(010) surface of β-Ga2O3, hydroxylated with 5.8 terminal and 5.8 bridging OH groups per nm², following replacement of 8.7 of these groups per nm² with bromine atoms, reaction OH(surface) + HBr(g) → Br(surface) + H2O(g), 1.37 nm² supercell by HSE06//r2SCAN+rVV10 (remark: not checked against measurements; a rebuilt layer, which a real surface needn't reach) -> mean reaction energy between zero coverage and this coverage -0.23 eV, average reaction energy from 5.8 per nm² to this coverage 0.16 eV